{"compound": "B2 KCl(110)", "system": "slab thickness = 8.1 Å", "method": "HSE06@PBE", "calculated lowest direct bandgap [eV]": 5.359, "experiment": "bulk KCl (NaCl structure, Fm-3m): band gap 8.5 eV (approximate value)"}
{"compound": "CoAg₃", "space_group": "Pm-3m, cubic", "method": "DFT-PBEsol", "remark": "not the ground state", "D(E) averaged from about 0.4 eV below to about 0.4 eV above EF [states/eV per atom]": 1.183, "spin polarization around the Fermi energy [%]": -75.75, "largest atomic spin magnetic moment [μ_B]": 1.577, "mixing enthalpy (reference states: Ag and Co, both in space group Fm-3m) [meV/atom]": 379.5}
{"compound": "TaNbW2S8", "system": "neutral W vacancy in a sheet, 36-atom cell", "method": "DFT (r2SCAN)", "E_vac − EF [eV]": 6.14}
{"compound": "ZrO2", "space_group": "Pca21", "system": "(100) surface, 5.3 Å film", "method": "PET-OMAD-S (machine-learned potential)", "γ_surf [J/m²]": 1.25, "experiment": "ZrO2 (amorphous): mean surface energy 0.7 J/m² (surface enthalpy, derived from calorimetric data)"}
{"compound": "Sb₂Se₂Te", "system": "Se_Te⁰ in a sheet, periodic cell with 35 atoms", "method": "DFT (LDA)", "remark": "doubtful", "electron affinity (EA) [eV]": 4.60}
{"compound": "monoclinic Bi₂O₃(010)", "system": "slab thickness = 16.2 Å", "method": "PBE+D4", "ionization potential [eV]": 5.00}
{"compound": "NiAs₂(111)", "space_group": "Fm-3m, cubic", "system": "slab thickness = 16.7 Å", "method": "PW91", "D(E) averaged from about 0.2 eV below to about 0.2 eV above EF [states/eV per atom]": 0.404}
{"compound": "Sc₄IrCuZn₂", "space_group": "R-3m, rhombohedral", "system": "Y_Sc (next to 1 Cu, 3 Ir and 4 Zn), 1-in-16 replacement", "method": "optB88-vdW", "remark": "doubtful: the average over energy may be far from the value at the Fermi level itself, and can even change the other way", "D(E) averaged from about 0.4 eV below to about 0.4 eV above EF [states/eV per atom]": 0.672}